DFT results

harmonic transition-state theory on rev-vdW-DF2 run on the reaction Mo(C6H6)2* → Mo(C6H6)* + C6H6* on Mo(321) precovered with 10.8 H per nm², 1.67 nm² cell (remark: this method missed its lab check on clean surfaces' barriers; an adsorbate's ring lies on the surface, and has nearly left its metal; no saddle, and the path may rise further; may be too fast, as any rise to the separated fragments isn't counted) finished: log10 of the rate constant of the forward reaction in s⁻¹ at 200 °C = 9.1, log10 of the rate constant of the forward reaction in s⁻¹ at 300 °C = 9.8, log10 of the rate constant of the forward reaction in s⁻¹ at 400 °C = 10.3
r²SCAN with HSE06 band edges run on ordered Ga0.875Al0.125As [F-43m], niobium on the aluminum site, an ordered alloy, in the growth that favours it most, with chemical potentials relative to the elements of -1.35 eV for Nb and -1.01 eV for Al (remark: not checked against measurements) finished: formation energy (charge +2, Fermi level at VBM) = 2.00 eV, formation energy (charge +1, Fermi level at VBM) = 2.00 eV, formation energy (charge 0, Fermi level at VBM) = 2.35 eV, formation energy (charge -2, Fermi level at VBM) = 6.30 eV, energy of defect formation with the Fermi level at the gap centre = 2.35 eV